Computed values

We ran r²SCAN on monoclinic Cu5O4(PO4)2 in Pc and found that its distance to the convex hull is 100 meV atom⁻¹, its atomisation energy per atom is 4.38 eV per atom and its theoretical density is 4.61 g/cm^3.